{"formula": "BiAlO3", "case": "(100) film, about 8 Å thick (on the ordered crystal's own axes), with Sc for the outermost Bi", "xc": "PBEsol", "mean distance to the nearest neighbour [Å]": 1.948, "height between the outermost atoms [Å]": 7.151, "distance from a replaced site to the nearest atom of the rest of the film [Å]": 2.040}
{"formula": "Hf2Ti2BiSb", "sg": "I4mm", "case": "cadmium replacing antimony, 1 in every 5 substituted", "xc": "r²SCAN+D3(BJ)-ATM+SOC", "remark": "doubtful: it includes the strain energy of another functional's geometry", "substitution energy [eV]": 2.09}
{"formula": "ScMoO4F", "sg": "C2/m", "case": "(001) surface, 14.8 Å film", "xc": "HISS", "remark": "doubtful: it includes the strain energy of another functional's geometry", "surface energy [J/m²]": 0.42}
{"formula": "AsSeCl", "sg": "C2/m", "case": "two-dimensional (2D) nanosheet, thickness of 3 layers", "xc": "EV93", "hole mass (harmonic mean over directions) [m_e]": 0.788}
{"formula": "AuSb", "sg": "Fm-3m", "case": "neutral antimony antisite on the gold site, 32-atom cell, Sb-rich growth conditions", "xc": "PET-MAD-S 1.6 (machine-learned potential)", "formation energy [eV]": 0.22}
{"formula": "(11-20)-oriented Cd4ZnSTe4 surface", "sg": "R3m", "case": "4.4 Å thick film", "xc": "vdW-DF2", "electron affinity [eV]": 3.98}
{"formula": "Sc5CoAg4", "sg": "P4/mmm", "case": "(110) surface, 4.6 Å film", "xc": "BEEF-vdW", "work function [eV]": 3.56}
{"formula": "Ir3PtAl4", "sg": "P4/mmm", "xc": "LDA", "density of states within about 0.2 eV of the Fermi level [states/eV per atom]": 0.195}
{"formula": "(111)-oriented Rh3Ga surface", "sg": "Pm-3m", "case": "13.1 Å thick film", "xc": "r²SCAN", "mean distance to the nearest neighbour [Å]": 2.650, "distance between the film's outermost nuclei [Å]": 11.04, "shortest distance between two atoms [Å]": 2.634}
{"formula": "digallium tetraiodide (GaI2)", "sg": "Cm", "case": "bromine replacing iodine (site 3 of 3), 1 in every 16 substituted", "xc": "HSE06", "calculated widest gap near the Fermi level [eV]": 3.111, "calculated gap between filled and empty levels [eV]": 3.111}
{"formula": "HfSeTe", "sg": "P-3m1", "case": "two-dimensional (2D) nanosheet, thickness of 5 layers", "xc": "vdW-DF2", "remark": "doubtful", "work function [eV]": 4.97}
{"formula": "WMoGeSi3", "sg": "P4/mmm", "case": "neutral germanium vacancy, 48-atom cell, chemical potentials of the pure elements", "xc": "HSE06", "remark": "doubtful: it includes the strain energy of another functional's geometry", "formation energy [eV]": 2.77}
{"formula": "Nb5TiC6", "sg": "C2/m", "xc": "HSE06", "calculated band gap [eV]": 0.00}
{"formula": "TaPd", "sg": "P4/nmm", "case": "manganese replacing palladium, 1 in every 16 substituted", "xc": "r²SCAN", "density of states within about 0.4 eV of the Fermi level [states/eV per atom]": 0.539}
{"formula": "(10-10)-oriented Nb2W4Mo3 surface", "sg": "P-3m1", "case": "7.8 Å thick film", "xc": "SG4", "density of states within about 0.2 eV of the Fermi level [states/eV per atom]": 0.842}
{"formula": "Nb2AsP", "sg": "C2", "case": "silicon replacing phosphorus (site 2 of 2), 1 in every 9 substituted", "xc": "r²SCAN", "lattice constant a [Å]": 4.819, "lattice constant b [Å]": 11.61, "lattice constant c [Å]": 7.617, "mean distance from the doped site to its 6 nearest neighbours [Å]": 2.596, "change in volume per atom [%]": 0.315}
{"formula": "CdZn4Se3Te2", "sg": "Imm2", "xc": "Stillinger-Weber (force field)", "lowest optical phonon at the zone centre (negative if imaginary) [cm⁻¹]": 49.79}
{"formula": "CaLa3In12", "sg": "P4/mmm", "xc": "PBEsol", "density of states within about 0.4 eV of the Fermi level [states/eV per atom]": 0.505}
{"formula": "YHfCu10", "sg": "Pmmm", "case": "neutral hafnium antisite on the copper site (site 3 of 5), 24-atom cell, chemical potentials of the pure elements", "xc": "r²SCAN", "formation energy [eV]": 0.94}
{"formula": "K3NaMo2O8", "sg": "P-3m1", "case": "neutral F interstitial, 42-atom cell", "xc": "r²SCAN+rVV10", "calculated gap between filled and empty levels [eV]": 1.387}
{"formula": "TaMo3Se8", "sg": "Pm", "case": "As substituting for Se (site 7 of 8), 6.25% As", "xc": "HSE06+D3(BJ)", "remark": "doubtful: the average over energy may be far from the value at the Fermi level itself, and can even change the other way", "density of states within about 0.4 eV of the Fermi level [states/eV per atom]": 0.225}
{"formula": "monoclinic AlNbO4", "sg": "C2/m", "case": "Fe substituting for Al, 12.5% Fe", "xc": "HSE06", "calculated widest gap near the Fermi level [eV]": 3.901, "calculated gap between filled and empty levels [eV]": 3.901, "net spin moment of the cell [μB]": 5, "largest spin moment on one atom [μB]": 4.120}
{"formula": "Ti3Co4Ni2Al3", "sg": "P4mm", "case": "neutral cobalt antisite on the nickel site (13-fold site), 48-atom host supercell", "xc": "PBEsol", "density of states within about 0.4 eV of the Fermi level [states/eV per atom]": 0.860, "spin polarisation near the Fermi level [%]": 0.94}
{"formula": "PdNiCu2", "sg": "R-3m", "case": "(11-20) surface, 6.5 Å film", "xc": "HSEsol", "remark": "doubtful: it includes the strain energy of another functional's geometry", "surface energy [J/m²]": 1.69}